Calculated properties

Within HSE06, the Ge_Ga–Li_Ga pair in GaN (charge +1, spin 1, about C1 symmetry, nucleus: N with 3 Ga at 1.95 to 1.96 Å and 1 Li at 2.22 Å, 3.54 Å from the atom with the most spin) is found to have a principal component of A(¹⁴N) with the smallest absolute value of -4.94 MHz, a ¹⁴N A-tensor eigenvalue of intermediate magnitude of -5.27 MHz, a ¹⁴N hyperfine A-tensor eigenvalue with the largest absolute value of 48.1 MHz and a core-polarization correction to the ¹⁴N Fermi-contact hyperfine coupling of -18.0 MHz.

Re_Al in AlN (charge -1, spin 5/2, about C3v symmetry, nucleus: N with 3 Al at 1.85 Å and 1 Re at 2.09 Å, 2.09 Å from the atom with the most spin) was studied in HSE06, where its principal component of A(¹⁴N) with the smallest absolute value equals 0.21 MHz, its ¹⁴N A-tensor eigenvalue of intermediate magnitude equals 0.21 MHz, its ¹⁴N hyperfine A-tensor eigenvalue with the largest absolute value equals -1.73 MHz and its core-polarization correction to the ¹⁴N Fermi-contact hyperfine coupling equals -0.93 MHz.

Tc_Si in β-Si3N4 (No. 176) (charge 0, spin 1/2, about Cs symmetry, nucleus: N with 2 Si at 1.71 Å and 1 Tc at 2.02 Å, 2.02 Å from the atom with the most spin) was studied in HSE06, where its principal component of A(¹⁴N) with the smallest absolute value equals -3.68 MHz, its ¹⁴N A-tensor eigenvalue of intermediate magnitude equals -5.79 MHz, its ¹⁴N hyperfine A-tensor eigenvalue with the largest absolute value equals -6.74 MHz and its core-polarization correction to the ¹⁴N Fermi-contact hyperfine coupling equals -0.16 MHz.

Within HSE06, the N_O–N_O pair in argutite (GeO2) (charge +1, spin 1/2, about C1 symmetry, nucleus: N with 1 N at 1.44 Å and 2 Ge at 1.92 to 1.93 Å, part of the defect and with the most spin) (remark: this charge is never the stable one) is found to have a principal component of A(¹⁴N) with the smallest absolute value of 0.59 MHz, a ¹⁴N A-tensor eigenvalue of intermediate magnitude of 2.01 MHz, a ¹⁴N hyperfine A-tensor eigenvalue with the largest absolute value of 113 MHz and a core-polarization correction to the ¹⁴N Fermi-contact hyperfine coupling of -37.9 MHz.

Bi on Si's site in Si2N2O (Cmc21) (charge 0, spin 1/2, about C1 symmetry, nucleus: N with 2 Si at 1.70 to 1.71 Å and 1 Bi at 2.10 Å, 3.35 Å from the atom with the most spin) was studied in HSE06, where its principal component of A(¹⁴N) with the smallest absolute value equals 14.7 MHz, its ¹⁴N A-tensor eigenvalue of intermediate magnitude equals 14.8 MHz, its ¹⁴N hyperfine A-tensor eigenvalue with the largest absolute value equals 29.4 MHz and its core-polarization correction to the ¹⁴N Fermi-contact hyperfine coupling equals -4.40 MHz.

Within HSE06, the Be_B–Be_B pair in cubic BN (charge -1, spin 1/2, about C2v symmetry, nucleus: N with 3 B at 1.53 to 1.55 Å and 1 Be at 1.68 Å, 2.6 Å from the atom with the most spin, mean of 2 alike) is found to have a principal component of A(¹⁴N) with the smallest absolute value of 3.08 MHz, a ¹⁴N A-tensor eigenvalue of intermediate magnitude of 3.12 MHz, a ¹⁴N hyperfine A-tensor eigenvalue with the largest absolute value of 22.9 MHz and a core-polarization correction to the ¹⁴N Fermi-contact hyperfine coupling of -6.39 MHz.

Within HSE06, the Mg_In–N_O pair in c-In2O3 (charge +1, spin 1/2, on the In site with 6 O at a mean 2.19 Å, about C1 symmetry, nucleus: N with 1 O at 1.37 Å, 2 In at 2.27 to 2.29 Å and 1 Mg at 2.34 Å, part of the defect and with the most spin) is found to have a principal component of A(¹⁴N) with the smallest absolute value of -3.53 MHz, a ¹⁴N A-tensor eigenvalue of intermediate magnitude of -7.38 MHz, a ¹⁴N hyperfine A-tensor eigenvalue with the largest absolute value of 98.9 MHz and a core-polarization correction to the ¹⁴N Fermi-contact hyperfine coupling of -35.3 MHz.

N on O's site next to Ta on Zr's site in monoclinic ZrO2 (P21/c) (charge -1, spin 1/2, on the O site with 4 Zr at a mean 2.21 Å, about C1 symmetry, nucleus: N with 1 Ta at 2.11 Å and 3 Zr at 2.12 to 2.19 Å, part of the defect, 2.11 Å from the atom with the most spin) was studied in HSE06, where its principal component of A(¹⁴N) with the smallest absolute value equals -1.67 MHz, its ¹⁴N A-tensor eigenvalue of intermediate magnitude equals -4.51 MHz, its ¹⁴N hyperfine A-tensor eigenvalue with the largest absolute value equals -5.62 MHz and its core-polarization correction to the ¹⁴N Fermi-contact hyperfine coupling equals 0.55 MHz.

Within HSE06, the N_O–Zr_Al pair in sapphire (Al2O3) (charge -1, spin 1/2, about C1 symmetry, nucleus: N with 3 Al at 1.83 to 1.92 Å and 1 Zr at 2.06 Å, part of the defect, 2.06 Å from the atom with the most spin) is found to have a principal component of A(¹⁴N) with the smallest absolute value of -1.01 MHz, a ¹⁴N A-tensor eigenvalue of intermediate magnitude of -1.69 MHz, a ¹⁴N hyperfine A-tensor eigenvalue with the largest absolute value of -1.91 MHz and a core-polarization correction to the ¹⁴N Fermi-contact hyperfine coupling of 0.67 MHz.

Within HSE06, the F_O–N_O pair in MgO (charge +1, spin 1/2, about C2 symmetry, nucleus: N with 6 Mg at 2.10 to 2.17 Å, part of the defect and with the most spin) is found to have a principal component of A(¹⁴N) with the smallest absolute value of -24.3 MHz, a ¹⁴N A-tensor eigenvalue of intermediate magnitude of -24.5 MHz, a ¹⁴N hyperfine A-tensor eigenvalue with the largest absolute value of 82.4 MHz and a core-polarization correction to the ¹⁴N Fermi-contact hyperfine coupling of -35.0 MHz.

Within HSE06, the N_O–N_O pair in rutile SnO2 (No. 136) (charge +2, spin 1, about C1 symmetry, nucleus: N with 1 N at 1.28 Å and 3 Sn at 2.24 to 2.41 Å, part of the defect, 1.28 Å from the atom with the most spin) is found to have a principal component of A(¹⁴N) with the smallest absolute value of 6.40 MHz, a ¹⁴N A-tensor eigenvalue of intermediate magnitude of -9.59 MHz, a ¹⁴N hyperfine A-tensor eigenvalue with the largest absolute value of 34.4 MHz and a core-polarization correction to the ¹⁴N Fermi-contact hyperfine coupling of -19.4 MHz.